First-principles data

| compound | space group | case | functional | calculated band gap [eV] |
|---|---|---|---|---|
| InAlBSb3 | Imm2 | (010) surface, 4.2-Å-thick slab | HSE06 | 1.11 |